Compound & Symmetry & Theory & Result \\
\hline
K2Tl3AgBr6 & C2/m & r2SCAN+rVV10 & atomic volume 33.0 Å3/atom \\
NbMoB & Cmcm & DFT (r2SCAN) & imaginary dielectric function ε2 (interband only) at 3 eV 22; imaginary dielectric function ε2 (interband only) at 5 eV 15 \\
Sr2GaCmO5 & Fmmm & r2SCAN shifted to the HSE06 gap & na(589 nm) 2.00; n (E ∥ b, λ = 589 nm) 2.00; refractive index nc at 589 nm 1.99 \\
HfPd2Zn3 & P6/mmm & DFT (r2SCAN) & ρλ along the worst axis 12.8 ×10⁻¹⁶ Ω m² \\
C10H9Cl4N3Pt & P21/m & r2SCAN+rVV10 & conduction-band density-of-states effective mass 3.7 m_e; NC (300 K) 1.8e+20 cm⁻³; spacing of the two lowest CBs 0.00 eV; effective mass of holes 1.6 m_e; hole DOS effective mass 3.3 m_e; effective DOS Nv (T = 300 K) 1.5e+20 cm⁻³ \\
YAlGe & I4/mmm & DFT (r2SCAN) & germanium electric field gradient (Vzz) 2.21 ×10²¹ V/m²; ηQ(Ge) 0.00; unsigned quadrupole coupling constant (QCC) of Ge 10.5 MHz; max. NQR freq. (Ge) 1.75 MHz \\
YPd9Bi2 & P4/mmm & DFT (r2SCAN) & atomic volume 17.2 Å3/atom \\
AgMgIrF6 & P-31c & DFT (r2SCAN) & E_f -2.20 eV atom⁻¹ \\